yttrium vanadium boride (YVB4) in #191, (10-13) facet
functional: DFT (r2SCAN)
work function Φ: 3.14 eV

Be2PH in P21/m
functional: r²SCAN+rVV10
net magnetization: 0.00 μ_B/atom

Pb6TiO8 in P21
functional: DFT (r2SCAN)
crystal density: 7.98 g/cc
energy above the convex hull of competing phases: 52 meV/atom
atomization energy per atom: 4.58 eV/atom

vanadium silicide (VSi2) in #22, (001) facet
functional: DFT (r2SCAN)
work function Φ: 4.21 eV
experiment: VSi2 (P6222): work function = 3.2 eV (298 K)

lanthanum titanium nitride (LaTiN2) in #59
functional: DFT (r2SCAN)
V/N: 14.0 Å³ per atom

Mn4Sb2S7 in #2
functional: hybrid DFT (HSE06)
calculated electronic band gap: 1.46 eV

Ga2SbAs in Pmn21, start: r²SCAN, carriers: holes
functional: G0W0 from r²SCAN, with spin-orbit coupling where it matters, at 300 K
hole DOS effective mass (G0W0): 0.24 m0

CH3NH3Na2InSi(BF4)2F6 in #160
functional: r²SCAN+rVV10
bulk modulus: 27 GPa

lithium copper oxide (LiCuO) in #139, (210) facet
functional: DFT (r2SCAN)
surface energy per unit area: 0.63 J/m^2

Ga8As7N in #216
functional: DFT (r2SCAN)
bulk modulus: 77 GPa

Mn-Hg-In-Sn compound MnHg2In4Sn2 in #12
functional: DFT (r2SCAN)
crystal density: 8.22 g/cc
energy above the convex hull of competing phases: 69 meV/atom
atomization energy per atom: 2.21 eV/atom
density of states at the Fermi level: 0.40 per eV per atom

iron oxide (Fe2O3) in #141
functional: r²SCAN+U
shear modulus μ: 61 GPa
modulus of elasticity in tension: 163 GPa
experiment: Fe2O3 (hematite, R-3c): shear modulus = 95.2 GPa, Young's modulus = 200 GPa (approximate)

rubidium thorium selenide (Rb12Th6Se19) in #8
functional: r²SCAN+rVV10
V/N: 34.6 Å³ per atom

spinel MnFe2O4 in Fd-3m, temperature: 300, grain: 50
functional: r²SCAN+U
remark: without scattering by spins
largest principal value of the r2SCAN+U BTE lattice thermal conductivity tensor at 300 K: 17.48 W/(m·K)
κl,avg (300 K, isotopically pure, BTE, r²SCAN+U): 17.54 W/(m·K)
r2SCAN+U phonon thermal conductivity in the a direction at 300 K from Boltzmann transport theory: 17.48 W/(m·K)
κ_lat,b (300 K, BTE, r²SCAN+U): 17.48 W/(m·K)
c-axis lattice thermal conductivity at 300 K from the Boltzmann transport equation with r2SCAN+U: 17.48 W/(m·K)

Be9Sb2SiTe8 in #115
functional: r²SCAN+rVV10
aa component of the lattice thermal conductivity tensor at 300 K (BTE with r2SCAN force constants): 44.87 W/(m·K)
κph(300 K) parallel to b from the Peierls–Boltzmann equation at the r²SCAN level: 44.87 W/(m·K)
c-axis phonon thermal conductivity κph at T = 300 K (Boltzmann transport equation, r²SCAN meta-GGA): 35.13 W/(m·K)
phonon mean free path at which the normalized cumulative κL reaches 0.5 (BTE with r2SCAN, T = 300 K): 165.7 nm
Tr(κL)/3 of the isotopically pure material at 300 K (BTE, r2SCAN functional): 64.92 W/(m·K)
τ_4ph⁻¹/τ_tot⁻¹ for heat-carrying modes (r2SCAN-BTE, T = 300 K): 9.7 %

zinc beryllium telluride (ZnBe2Te3) in #119
functional: DFT (r2SCAN)
net magnetization: 0.00 μ_B/atom